First-principles data

HSE12 run on nickel vanadium germanide Ni4V2Ge5 [Ibam, No. 72] finished: calculated band gap = 0.00 eV
PBE0 run on lead bismuth sulfide PbBi2S4 [Cmcm, No. 63] finished: calculated band gap = 2.03 eV
M06-HF run on ordered Hg0.6Zn0.4Te [Cm, No. 8] finished: calculated band gap = 5.47 eV
HSE06+D3(BJ) run on C7H7ClO4 [P-1, No. 2], P = 2 GPa (remark: doubtful: the cell isn't fully relaxed) finished: calculated band gap = 3.51 eV
HSE06+D3(BJ) run on C2H12Ga2N2 [P21/c, No. 14], P = 4 GPa finished: calculated band gap = 5.71 eV
PBEsol+DMFT run on Hf-Co-Au compound Hf2Co2Au [P4/mbm, No. 127] finished: calculated band gap = 0.00 eV
HSE12s run on titanium ruthenium nickel antimonide Ti2RuNiSb2 [I-42d, No. 122] finished: calculated band gap = 0.59 eV
HSEsol run on C7H8N4Te [P21], at 3 GPa finished: calculated band gap = 1.77 eV